DFT results

Within optB86b-vdW, ordered Sn₀.₂₅Si₀.₂₅Ge₀.₅ [P3m1] is found to have a theoretical gap between filled and empty levels of 0.000 eV.

Within PBE+D3(BJ), a neutral bismuth vacancy (V(Bi)) (next to 1 Se and 5 Te) in BiSbSeTe₂ [P1] (30-atom cell) is found to have a theoretical gap between filled and empty levels of 0.000 eV.

A chlorine-for-selenium substitution (Cl(Se)) in Ge₄SSeTe₂ [Pm] (1 in 4) was studied in DFT-PBEsol, where its theoretical gap between filled and empty levels equals 0.000 eV.

A neutral phosphorus-on-gallium antisite (P(Ga)) in InGaPAs [I2₁2₁2₁] (32-atom cell) was studied in RPBE, where its theoretical gap between filled and empty levels equals 0.000 eV.

Within DFT-r2SCAN, a neutral native silicon interstitial (Siᵢ) in Si₅C₃ [P4̄3m] (32-atom cell) is found to have a theoretical gap between filled and empty levels of 0.066 eV.

Within HSE06@PBE, a neutral sulfur-on-molybdenum antisite (S(Mo)) (site 3 of 3) in ordered W₀.₂₅Mo₀.₇₅S₂ [Pmm2] (24-atom cell) is found to have a theoretical gap between filled and empty levels of 0.564 eV.

SnGe₉Si₂ [P3m1] was studied in DFT-PBEsol, where its theoretical gap between filled and empty levels equals 0.000 eV.

Within DFT-PBEsol, carbon on a lattice site (C(Si)) (site 2 of 2) in R8 Si (under -1% of biaxial strain in the (0001) plane, 12.5% C) is found to have a theoretical gap between filled and empty levels of 0.000 eV.

Ni substituting for Li in LiSrSbS3 [P21/c] (1 in 4) was studied in PBE0, where its theoretical gap between filled and empty levels equals 2.333 eV, its net spin moment of the cell equals 1 μB and its largest spin moment on one atom equals 0.934 μB.

Within vdW-DF-C09, a neutral hydrogen interstitial (Hᵢ) in WMo₃Se₅Te₃ [P3m1] (36-atom cell) is found to have a theoretical gap between filled and empty levels of 0.000 eV.

ordered Sr₀.₅Ca₀.₅H₂ [P4/mmm] was studied in DFT (LDA), where its theoretical gap between filled and empty levels equals 0.000 eV.

Within rVV10, a neutral antimony-on-tellurium antisite (Sb(Te)) (site 1 of 4) in PbSb₄Te₇ [P3̄m1] (36-atom cell) is found to have a theoretical gap between filled and empty levels of 0.000 eV.